| formula | symmetry | functional | result |
|---|---|---|---|
| Y2Rh4In3 | Cmce | r²SCAN | nearest neighbours (Rh–In) 2.63 Å; nearest neighbours (Y–Rh) 2.81 Å |
| Ca3Ga2GeSi | Imm2 | r²SCAN | nearest neighbours (Ga–Ga) 2.41 Å; nearest neighbours (Ga–Si) 2.45 Å; nearest neighbours (Ga–Ge) 2.49 Å; nearest neighbours (Ca–Ga) 3.10 Å; nearest neighbours (Ca–Ge) 3.12 Å |